First-principles data

r²SCAN predicts that MoScO2 in P63/mmc, no. 194 has a density ρ of 5.41 g/cm^3, an E_hull (compound itself excluded from the hull) of 324 meV per atom, an atomisation energy per atom of 6.32 eV/atom and a Fermi-level density of states of 0.27 per eV per atom. r²SCAN+rVV10 gives Au2Sb in P21/m, no. 11 a density ρ of 13.15 g/cm^3, an atomisation energy per atom of 3.42 eV/atom and a Fermi-level density of states of 0.411 per eV per atom. r²SCAN+rVV10 predicts that CdSe in Fm-3m has a density ρ of 7.03 g/cm^3, an atomisation energy per atom of 2.68 eV/atom and a Fermi-level density of states of 0.043 per eV per atom. As measured, CdSe (P63mc) has a density of 5.74 g/cm³ (300 K) and a cohesive energy of 484 kJ/mol (heats of formation). rev-vdW-DF2 predicts that TaNb2Te5 in C2/m has a density ρ of 8.17 g/cm^3 and a Fermi-level density of states of 0.49 per eV per atom. r²SCAN predicts that Cd4Ru3FeSc8 in Pm-3m, no. 221 has a density ρ of 6.48 g/cm^3, an E_hull (compound itself excluded from the hull) of 64 meV per atom, an atomisation energy per atom of 4.15 eV/atom and a Fermi-level density of states of 0.50 per eV per atom. r²SCAN+U predicts that IrTiMnO6 in Pna21, no. 33 has a density ρ of 7.16 g/cm^3 and an E_hull (compound itself excluded from the hull) of 69 meV per atom. r²SCAN+rVV10 predicts that MoSnO3 in P21/c, no. 14 has a density ρ of 5.40 g/cm^3, an E_hull (compound itself excluded from the hull) of 90 meV per atom and an atomisation energy per atom of 5.39 eV/atom. r²SCAN gives Ni15Co8B6 in Fm-3m, no. 225 a density ρ of 8.52 g/cm^3, an E_hull (compound itself excluded from the hull) of 71 meV per atom, an atomisation energy per atom of 5.11 eV/atom and a Fermi-level density of states of 0.80 per eV per atom. r²SCAN+rVV10 gives ScYTe3 in P2/m, no. 10 a density ρ of 5.35 g/cm^3, an E_hull (compound itself excluded from the hull) of 11 meV per atom and an atomisation energy per atom of 4.77 eV/atom. r²SCAN+rVV10 gives Pb3O2 in Cmme, no. 67 a density ρ of 9.87 g/cm^3, an E_hull (compound itself excluded from the hull) of 118 meV per atom, an atomisation energy per atom of 3.90 eV/atom and a Fermi-level density of states of 0.17 per eV per atom. r²SCAN+rVV10 gives Ti2ScSe6 in C2/m, no. 12 a density ρ of 5.00 g/cm^3, an atomisation energy per atom of 4.72 eV/atom and a Fermi-level density of states of 0.267 per eV per atom. r²SCAN+U gives BiVO3 in P21/c a density ρ of 8.51 g/cm^3. OFR2 gives Pd2FeSe2 in Ibam, no. 72 a density ρ of 9.00 g/cm^3 and a Fermi-level density of states of 0.22 per eV per atom. r²SCAN gives ScW2N5 in P-3 a density ρ of 6.74 g/cm^3, an E_hull (compound itself excluded from the hull) of -13 meV per atom and an atomisation energy per atom of 6.40 eV/atom. r²SCAN predicts that Si10B11 in P-1, no. 2 (spin-unpolarized) has a density ρ of 2.38 g/cm^3, an atomisation energy per atom of 5.41 eV/atom and a Fermi-level density of states of 0.034 per eV per atom. r²SCAN predicts that Zn3Mn2V5 in P4/mmm, no. 123 (spin-unpolarized) has a density ρ of 7.27 g/cm^3, an atomisation energy per atom of 3.49 eV/atom and a Fermi-level density of states of 0.59 per eV per atom. r²SCAN predicts that Ba3RuNb4O14F in P4bm has a density ρ of 5.85 g/cm^3, an E_hull (compound itself excluded from the hull) of 68 meV per atom and an atomisation energy per atom of 6.34 eV/atom. r²SCAN predicts that ZrSrBaO4 in Cmcm, no. 63 has a density ρ of 5.63 g/cm^3, an E_hull (compound itself excluded from the hull) of 33 meV per atom and an atomisation energy per atom of 6.37 eV/atom. r²SCAN+rVV10 predicts that 1T-CrTe2 in P-3m1 has a density ρ of 6.54 g/cm^3, an atomisation energy per atom of 3.28 eV/atom and a Fermi-level density of states of 0.43 per eV per atom. r²SCAN gives Li5AlS4 in Pnma a density ρ of 1.77 g/cm^3, an E_hull (compound itself excluded from the hull) of 52 meV per atom and an atomisation energy per atom of 3.78 eV/atom. r²SCAN+U gives TiFeMgCuO5 in P21, no. 4 a density ρ of 4.45 g/cm^3 and an E_hull (compound itself excluded from the hull) of 81 meV per atom. r²SCAN predicts that Cu2RhTi2Ge2Si2 in Cmce, no. 64 has a density ρ of 6.84 g/cm^3, an E_hull (compound itself excluded from the hull) of 155 meV per atom, an atomisation energy per atom of 4.79 eV/atom and a Fermi-level density of states of 0.50 per eV per atom. r²SCAN+rVV10 predicts that ordered GeTe0.5Se0.5 in R-3m, no. 166 has a density ρ of 6.08 g/cm^3, an E_hull (compound itself excluded from the hull) of 74 meV per atom and an atomisation energy per atom of 3.41 eV/atom. r²SCAN predicts that Ga in Fm-3m (no spin) has a density ρ of 6.49 g/cm^3, an atomisation energy per atom of 2.70 eV/atom and a Fermi-level density of states of 0.40 per eV per atom. In experiments on Ga (Cmce), the density is 5.904 g/cm³ (near STP) and the cohesive energy is 277 kJ/mol, or 2.871 eV per atom (enthalpy of atomization). r²SCAN+rVV10 predicts that Zr2Te5 in Cmcm, no. 63 has a density ρ of 7.12 g/cm^3, an E_hull (compound itself excluded from the hull) of 253 meV per atom, an atomisation energy per atom of 4.17 eV/atom and a Fermi-level density of states of 0.39 per eV per atom. r²SCAN+U+rVV10 gives FeReF7 in P-1 a density ρ of 5.16 g/cm^3 and an E_hull (compound itself excluded from the hull) of 30 meV per atom. r²SCAN+rVV10 predicts that Ru2OBr2Cl4 in C2/m, no. 12 has a density ρ of 4.34 g/cm^3 and an atomisation energy per atom of 3.43 eV/atom. r²SCAN+rVV10 predicts that In2SnO4 in I4/mmm has a density ρ of 6.57 g/cm^3, an E_hull (compound itself excluded from the hull) of 131 meV per atom and an atomisation energy per atom of 4.53 eV/atom. r²SCAN predicts that NiInC in P-1 has a density ρ of 6.84 g/cm^3, an E_hull (compound itself excluded from the hull) of 96 meV per atom, an atomisation energy per atom of 4.94 eV/atom and a Fermi-level density of states of 0.38 per eV per atom. r²SCAN predicts that TiCaC in P4/nmm, no. 129 has a density ρ of 2.70 g/cm^3, an E_hull (compound itself excluded from the hull) of 47 meV per atom, an atomisation energy per atom of 5.40 eV/atom and a Fermi-level density of states of 0.33 per eV per atom. r²SCAN+rVV10 gives Ag3AlP2 in Ibam a density ρ of 5.84 g/cm^3, an E_hull (compound itself excluded from the hull) of 164 meV per atom and an atomisation energy per atom of 3.48 eV/atom. r²SCAN+rVV10 predicts that MgGeBi2 in P3m1, no. 156 has a density ρ of 7.41 g/cm^3, an E_hull (compound itself excluded from the hull) of 46 meV per atom, an atomisation energy per atom of 2.83 eV/atom and a Fermi-level density of states of 0.09 per eV per atom.